We ran PBEsol on HSE06 geometries on an As dangling bond (backed by two Ga and one As) (charge -1; 0.7 Å into the GaAs from the interface; nearest its centre are As at 0.0 Å, As at 2.5 Å and Ga at 2.5 Å) in a stack of Al2O3 on arsenic-terminated (001) GaAs (remark: atoms' shifts narrowly missed their lab check; one small model of the interface) and found that its initial-state As 3d binding-energy shift caused by the defect (one atom 0.0 Å from the defect's centre) is -0.69 eV, its initial-state As 3d binding-energy shift caused by the defect (one atom 2.5 Å from the defect's centre) is -0.36 eV, its initial-state Ga 2p binding-energy shift caused by the defect (one atom 2.5 Å from the defect's centre) is -0.29 eV, its initial-state Ga 2p binding-energy shift caused by the defect (one atom 2.6 Å from the defect's centre) is -0.28 eV, its initial-state Al 2p binding-energy shift caused by the defect (one atom 2.8 Å from the defect's centre) is -0.25 eV and its initial-state O 1s binding-energy shift caused by the defect (one atom 3.1 Å from the defect's centre) is -0.63 eV.